Computed values

Calculations on BaCaCu4Si4 [Cmmm] with MACE-MPA-0 (machine-learned potential) (remark: without LO-TO splitting) yield a top zone-centre optical mode of 352 cm⁻¹.

Calculations on KMgCuS2 [P2/c] (at 4.5 GPa) with r2SCAN yield a maximum distance from Mg to its first-shell neighbors of 2.429 Å and a volumetric strain of -13.42 %.